Q: What does HSE12 give for NbTa3K4O12 (space group #229) ((111) plane strained biaxially by -2%)?
A: The theoretical E_g^dir is 3.801 eV.

Task: estimate the SG4 result for Cd4HgZnTe6 (space group P3m1).
Answer: theoretical E_g^dir 0.322 eV

Q: What does DD-PBE0 give for GaBr2 (gallium dibromide) (space group #12) (pressure: 6 GPa)?
A: The theoretical E_g^dir is 3.783 eV and the median energy of optical transitions is 8.086 eV.

Task: estimate the HSE result for Ag2HgSnSSe3 (space group Cm).
Answer: theoretical E_g^dir 0.452 eV and harmonic average of the effective mass of holes over crystal directions 0.177 mₑ

Task: estimate the HSE06+D3 result for C4O2S4 (space group P21/c) (at 1.5 GPa).
Answer: theoretical E_g^dir 3.481 eV and harmonic average of the effective mass of holes over crystal directions 2.882 mₑ

Q: What does RS-DDH give for C2N2Te2 (space group P212121) (at 2 GPa)?
A: The theoretical E_g^dir is 3.476 eV.

Task: estimate the HSE result for MgCd4Zn3S8 (space group P3m1).
Answer: theoretical E_g^dir 2.391 eV

Q: What does TPSS give for CdZrSi2O7 (space group C2) (-3% uniaxial strain along [100])?
A: The theoretical E_g^dir is 4.082 eV.

Task: estimate the WC+SOC result for Zn3Se2Te (space group #119) (uniaxially strained by +3% along [100]).
Answer: theoretical E_g^dir 0.571 eV

Q: What does HSE give for ZnHg2PbSe4 (space group #160) (lattice fixed to that of PbHg2ZnS4)?
A: The theoretical E_g^dir is 1.331 eV.

Task: estimate the HSE result for In2S3 (space group R-3c) (-0.75% uniaxial strain along [0001]).
Answer: theoretical E_g^dir 1.749 eV, harmonic average of the effective mass of holes over crystal directions 0.677 mₑ, ΔE vs. the undeformed cell 0.384 meV per atom and uniaxial stress (tension positive) -0.697 GPa
Measurements on unstrained In2S3 (β, I41/amd) find a smallest direct gap of 2.03 eV (300 K, optical).

Q: What does HSE give for Sr4Ca2SnGeSe8 (space group C2/m) (+3.6% shear strain between [001] and [010])?
A: The theoretical E_g^dir is 2.298 eV.